First-principles data

Compound	System	Functional	Remark	Result
O vacancy near an interface of the HfO2/SiO2/Si(001) stack	0.2 Å into the Si from interface 4, the lower (001) face of Si against SiO2, at a site bonded to 2 Si	HSE	one site in one model; one charge is only metastable; this method missed its lab check; includes rebonding	defect level for the vertical transition from charge -1 to 0, measured from the silicon valence band edge 0.21 eV; structural relaxation energy after vertical charging, q = -1 to q = 0 2.43 eV; mass-weighted distortion ΔQ (0/-1) 11.3 amu^½ Å
O at the Cu(111)/3C-SiC(111) coincidence interface with Si-terminated SiC	1 solute per 0.72 nm², 13:9 surface unit cell match, twist angle 13.9°, SiC strain -1.4% and -1.4%	GGA-PBEsol	the same calculation in r2SCAN missed its lab check; an idealized interface, with no sites tried inside the SiC; the conductor would break within itself first	ΔW_sep per solute atom (Rice-Wang), solute on the Cu fracture surface, negative for embrittlement 0.43 eV
bare (100) face of TiN	reaction Hf(NMe2)4 → C8H23HfN4* + H* (by C-H scission, on the surface's metal atoms; Hf(NMe2)4 = tetrakis(dimethylamido)hafnium) at a full inhibitor layer of aniline (bound by aniline → C6H6N* + ½ H2; 4.5 per nm²), surface cell area 1.78 nm², p = 10 Pa	transition-state theory on rev-vdW-DF2//r2SCAN+rVV10	not checked against measurements; from a constrained structure, not a true saddle; with estimated vibrations	lg of the reactive collision probability at the surface at 250 °C -39.9
reaction TaH3Cp2* + H* → TaH3(Cp)* + CpH* on Si-terminated TaSi2(10-12)	-	rev-vdW-DF2	this method puts whole depositions too far uphill; the surface itself rearranges	ΔrE for separately adsorbed species -1.23 eV